Computed values

Pb2TeO5 in C2/c, Tl on Pb's site; DFT (r2SCAN); acceptor emission bandwidth at RT 0.55 eV; HR factor of the defect 19.5
YNaS2 in R-3m, no. 166, P replacing S (P_S); r2SCAN+rVV10; acceptor emission bandwidth at RT 0.39 eV; HR factor of the defect 16.8
Nb2Ta2Pb3O13 in Cm, no. 8, Tl replacing Pb (Tl_Pb); DFT (r2SCAN); acceptor emission bandwidth at RT 0.52 eV; HR factor of the defect 14.1